When monoclinic ordered Ge1.5Si1.5N4 (C2) ([001] axis strained by +2.4%, remaining dimensions unchanged) is calculated with HSE06@PBE, the computed direct band gap is 4.597 eV. When calcite-type aluminum orthoborate is calculated with DFT (LDA), the computed direct band gap is 5.764 eV. When trigonal ordered Ga0.5Al0.5N (P3m1) is calculated with GW (G0W0@PBE), the computed direct band gap is 4.298 eV. We ran DFT (PBE) on trigonal Al3P2As (P3m1) and found that its computed direct band gap is 2.339 eV.